First-principles data

| Crystal | Space group | Case | Functional | Theoretical VBM–CBM gap [eV] |
|---|---|---|---|---|
| B2AsN | P-4m2 | +0.5% biaxial strain in the (001) plane | LDA | 0.0 |
| monoclinic HfZrNiS₄ | Cm | - | HSE | 0.8 |